DFT results

r2SCAN+rVV10 predicts that Ca4AsNTe (space group Cmcm) has a bulk-to-shear modulus ratio of 1.46, a longitudinal sound velocity vL of 5.41 km s⁻¹, a S-wave velocity VS of 3.23 km s⁻¹, a mean acoustic wave velocity of 3.58 km s⁻¹, a ΘD of 368 K and a minimum lattice thermal conductivity of 0.79 W/(m K). r2SCAN+rVV10 gives Sr4SbAs2 (space group I-42d) an abs. cross section per particle volume (small sphere in water, 400–700 nm) of 5.3 μm²/μm³ and an abs. cross section per particle volume (small sphere in water, 700–1350 nm) of 12 μm²/μm³. r²SCAN predicts that LaIrSi2 (space group R-3m) has a closest Ir–Si contact distance of 2.45 angstrom and a closest La–Si contact distance of 3.11 angstrom. r²SCAN gives Ti6Co5Pd (space group Immm) a closest Ti–Co contact distance of 2.57 angstrom and a closest Ti–Pd contact distance of 2.66 angstrom. r2SCAN+rVV10 gives Fr2(OH)Cl (space group P21/m) an average electron effective mass of 0.33 m_0. r2SCAN shifted to the HSE06 gap gives Na2SrAsH (space group P4/mmm) a calculated energy difference ΔE (absorption onset minus band gap) of 1.04 eV, an optical absorption edge at 10 μm⁻¹ (direct transitions only) of 2.43 eV, an optical absorption coefficient for vertical transitions at a wavelength of 589 nm of 0.00 per μm and an ideal solar conversion efficiency of a 0.5 micron thick PV cell without phonon-assisted absorption of 8.4 %. r2SCAN+rVV10 predicts that Cs4Th2(P2S6)3 (space group P-1) has an elastic modulus c44 of 13.3 GPa, an elastic modulus c55 of 8.1 GPa, an elastic modulus c66 of 11.1 GPa, an elastic modulus c14 of 0.6 GPa, an elastic modulus c15 of -1.0 GPa and an elastic modulus c16 of -1.4 GPa. r²SCAN predicts that Ag15In4Ga (space group P4/mmm) has an occupation n_4d per Ag atom of 9.8, a mean energy of the filled silver 4d states measured from the Fermi level of -5.11 eV, an occupation n_5s per In atom of 1.4, a mean energy of the filled indium 5s states measured from the Fermi level of -5.97 eV, an occupation n_5p per In atom of 2.5 and a mean energy of the filled indium 5p states measured from the Fermi level of -3.37 eV. r²SCAN predicts that Ti4Mo5 (space group C2/m) has a DOS(EF) of 1.05 per eV per atom. r2SCAN+rVV10 shifted to the HSE06 gap gives K2Sn(SH)6 (space group R-3) a long-wavelength refractive index of 1.97, an ε_inf of 3.89, a n at 589 nm of 2.04, a birefringence Δn at long wavelengths of 0.035, a birefringence at 589 nm of 0.039 and an Abbe number (νd) of 18. r²SCAN gives HfPtGa5 (space group P4/mmm) an abs. cross section per particle volume (small sphere in water, 400–700 nm) of 14 μm²/μm³ and an abs. cross section per particle volume (small sphere in water, 700–1350 nm) of 4.1 μm²/μm³. r²SCAN predicts that YAg2Si2 (space group I4/mmm) has a mean atomic volume of 18.4 Å³/atom. r²SCAN gives V3Mn2Al3 (space group Immm) an optical dielectric constant (real part, 633 nm) of 6.6 and an imaginary permittivity ε″ at 633 nm of 22. r²SCAN predicts that V2Ni9As (space group P4/mmm) has a DOS(EF) of 0.80 per eV per atom. HSE predicts that ZrGeF6 (space group P2/c) has a calculated Eg (direct) of 5.88 eV and a calculated electronic band gap Eg with SOC included of 5.80 eV. r2SCAN shifted to the HSE06 gap predicts that AgMg2WO6 (space group P21/c) has an optical absorption edge at 10 μm⁻¹ (direct transitions only) of 1.90 eV, an optical absorption coefficient for vertical transitions at a wavelength of 589 nm of 32 per μm and an ideal solar conversion efficiency of a 0.5 micron thick PV cell without phonon-assisted absorption of 21.6 %.